Simulation summary

amorphous Ge28Sb39Se33
functional: r2SCAN with HSE06's shift
remark: a learned potential made the glass
refractive index at a wavelength of 1550 nm: 4.751

amorphous Ge9Sb39Se52
functional: r2SCAN with HSE06's shift
remark: a learned potential made the glass
refractive index at a wavelength of 1550 nm: 3.584